First-principles data

1. Sb5Sc8Sn (I-4), Bi substituting for Sb (site 1 of 2), 1 out of 10: DFT (PBEsol) DOS within ~0.4 eV of EF 0.919 states/eV per atom
2. cubic zirconium mononitride, Sb substituting for Zr, 1 out of 16: r2SCAN+D3(BJ)-ATM substitutional energy 7.26 eV
3. O4TiV, film with its surfaces parallel to the (010) planes, t_film ≈ 8 Å, surface ∥ parent {100}_tet: r2SCAN meta-GGA (remark: doubtful) ionization potential (IP) 4.77 eV
4. As4Ga7P2Sb (Cm): HSEsol calculated maximum bandgap in the neighbourhood of the Fermi energy 0.359 eV, calculated E_gap (HOMO-LUMO) 0.359 eV